ZnSr4Ba (P4/mmm) by PET-OMAD-S (machine-learned potential) => shear modulus (Hill average) 9.41 GPa, Young's modulus (Hill average) 22.79 GPa, elastic constant C11 32.78 GPa, elastic constant C12 0.68 GPa, elastic constant C13 7.62 GPa, elastic constant C33 21.31 GPa
ordered In0.5Al0.5Te(11-20) surface (R3m), 10.1 Å film by DFT-r2SCAN => surface energy 0.21 J/m2